Simulation summary

At the r2SCAN+SOC level, a neutral Mg-on-Ir antisite defect (14-fold site) in Ir5Mg2B2As in #127 (40-atom supercell) shows a density of states within about 0.4 eV of the Fermi level of 0.264 states/eV per atom.
At the HSE03 level, Sn on the Al site (next to 7 Ag and 5 Al) in Ag-Al compound Ag5Al7 in #10 (on 1 of 14 sublattice sites) shows a density of states within about 0.4 eV of the Fermi level of 0.296 states/eV per atom.
According to DFT (r2SCAN), the Ni-Sn compound Ni5Sn in #155 has a density of states within about 0.4 eV of the Fermi level of 1.140 states/eV per atom, a spin polarisation near the Fermi level of -46.07 % and a largest spin moment on one atom of 0.467 μB.
At the rev-vdW-DF2 level, W on the Ca site in infinite-layer CuCaO2 (dopant: W, 25%) shows a density of states within about 0.4 eV of the Fermi level of 0.418 states/eV per atom.
At the DFT-LDA level, Ga substituting for Sn (next to 4 Sn) in SiSn in I-4m2 (1 in 25) shows a density of states within about 0.4 eV of the Fermi level of 0.123 states/eV per atom.
According to r2SCAN+rVV10, Mn6SiGe in P4/mmm (remark: doubtful: the cells may be in different spin or electronic states, so their differences needn't come from the stated change) has a density of states within about 0.4 eV of the Fermi level of 0.622 states/eV per atom, a spin polarisation near the Fermi level of 32.09 %, a largest spin moment on one atom of 3.204 μB and an energy of mixing from Mn3Ge and Mn3Si in the Fm-3m structure of -9.750 meV/atom.
At the optB88-vdW level, the Pt-Cu compound Pt2Cu3 in #12 shows a density of states within about 0.4 eV of the Fermi level of 0.582 states/eV per atom.
At the DFT (r2SCAN) level, a neutral Cu vacancy defect in Mg-Rh-Cu compound MgRhCu2 in #123 (32-atom supercell) shows a density of states within about 0.4 eV of the Fermi level of 0.520 states/eV per atom.
According to DFT (PBEsol), Nb substituting for Zr in Hf2Zr2Al3 in P6/mmm (1 in 12) has a density of states within about 0.4 eV of the Fermi level of 0.591 states/eV per atom.
According to DFT-LDA, La2AsSe in #59 has a density of states within about 0.4 eV of the Fermi level of 0.349 states/eV per atom.
According to optB88-vdW, S on the Se site (site 4 of 8) in WTiMo2Se8 (tungsten titanium molybdenum selenide) in #8 (on 1 of 16 sublattice sites) has a density of states within about 0.4 eV of the Fermi level of 0.359 states/eV per atom.
At the DFT (PBEsol) level, C on the N site (site 7 of 8) in Al2Zn3Si3N8 in #6 (dopant: C, 12.5%) shows a density of states within about 0.4 eV of the Fermi level of 0.124 states/eV per atom.
At the HSE12s level, CoSn2 in I4/mcm shows a density of states within about 0.4 eV of the Fermi level of 0.302 states/eV per atom.
At the optB86b-vdW level, Au on the Ag site in Lu-Ag-Sn compound LuAgSn in #189 (dopant: Au, 16.7%) shows a density of states within about 0.4 eV of the Fermi level of 0.201 states/eV per atom.
According to DFT (PBEsol), CoPd2Ge8 (cobalt palladium germanide) in #2 has a density of states within about 0.4 eV of the Fermi level of 0.387 states/eV per atom.
At the DFT (r2SCAN) level, a neutral Sc vacancy defect in ScHfN (scandium hafnium nitride) in #156 (27-atom supercell) shows a density of states within about 0.4 eV of the Fermi level of 0.660 states/eV per atom.
At the DFT (PBEsol) level, a neutral Cu vacancy (next to 2 Au, 6 Cu and 4 Pt) in Pt2AuCu5 in I4/mmm (32-atom cell) shows a density of states within about 0.4 eV of the Fermi level of 0.479 states/eV per atom.
At the hybrid DFT (HSE06) level, Ru substituting for Fe in Zr3Fe in Cmcm (1 in 6) shows a density of states within about 0.4 eV of the Fermi level of 0.924 states/eV per atom.
At the r2SCAN+rVV10 level, a neutral Fe-on-La antisite defect in lanthanum ferrite in #74 (40-atom supercell) shows a density of states within about 0.4 eV of the Fermi level of 0.215 states/eV per atom, a spin polarisation near the Fermi level of -41.41 %, a net spin moment of the cell of 44.59 μB and a largest spin moment on one atom of 4.044 μB.
At the hybrid DFT (HSE06) level, the Rh-Pt compound RhPt3 in #123 (at a (001) biaxial strain of +2.4%) shows a density of states within about 0.4 eV of the Fermi level of 1.193 states/eV per atom.
At the DFT (r2SCAN) level, Bi2Ni4Sb2As3P in #1 shows a density of states within about 0.4 eV of the Fermi level of 0.383 states/eV per atom and an energy of mixing from Ni2BiSbAs2 and Ni2BiSbP2 in the P21 structure of 0.024 meV/atom.
According to DFT (PBEsol), a neutral C vacancy defect (site 2 of 3) in NbTi5C6 (niobium titanium carbide) in #164 (48-atom supercell) has a density of states within about 0.4 eV of the Fermi level of 0.246 states/eV per atom.
At the optB88-vdW level, W on the Ti site in D019 InTi3 (on 1 of 18 sublattice sites) shows a density of states within about 0.4 eV of the Fermi level of 1.252 states/eV per atom.
According to DFT (r2SCAN), Bi substituting for Si in Ir3Si in I4/mcm (1 in 8) has a density of states within about 0.4 eV of the Fermi level of 0.527 states/eV per atom.
At the DFT (r2SCAN) level, Ge on the Sb site (5-fold site) in Sr2Ir4SnSb3 (strontium iridium tin antimonide) in #21 (on 1 of 9 sublattice sites) shows a density of states within about 0.4 eV of the Fermi level of 0.505 states/eV per atom.
At the DFT (r2SCAN) level, Ba2GaSi3 (barium gallium silicide) in #69 shows a density of states within about 0.4 eV of the Fermi level of 0.453 states/eV per atom.
According to HISS, Zr4CuNi in I422 has a density of states within about 0.4 eV of the Fermi level of 0.782 states/eV per atom.
According to DFT (PBEsol), Heusler Co2MnSi in #225 has a density of states within about 0.4 eV of the Fermi level of 0.388 states/eV per atom, a spin polarisation near the Fermi level of 57.91 %, a largest spin moment on one atom of 2.937 μB, a magnetocrystalline anisotropy (positive for an easy axis) of 0.000 meV/atom, a magnetocrystalline anisotropy per volume (positive for an easy axis) of 0.000 MJ/m³ and an orbital moment of the most magnetic element of 0.013 μB. Experimentally, it has an ordered moment of 3.57 μB (Heusler, for Mn). Experimentally, Co2MnSi (phase not stated) has a magnetic anisotropy constant of 0.009 MJ/m³ (cubic anisotropy, magnitude only, in-plane easy axis [110], (001) epitaxial annealed film, Brillouin light scattering).
At the DFT (PBEsol) level, Sc3AgAl3Ge2 (scandium silver aluminum germanide) in #157 shows a density of states within about 0.4 eV of the Fermi level of 0.502 states/eV per atom.
According to vdW-DF-C09, the W-Cr-Al compound WCr4Al in #216 has a density of states within about 0.4 eV of the Fermi level of 0.673 states/eV per atom.
At the DFT (r2SCAN) level, Ti6GaSn2 in P31m shows a density of states within about 0.4 eV of the Fermi level of 0.859 states/eV per atom.
At the r2SCAN+D3(BJ)-ATM level, Ga on the Zn site in W-Rh-Zn compound W2Rh9Zn in #123 (on 1 of 4 sublattice sites) shows a density of states within about 0.4 eV of the Fermi level of 0.687 states/eV per atom.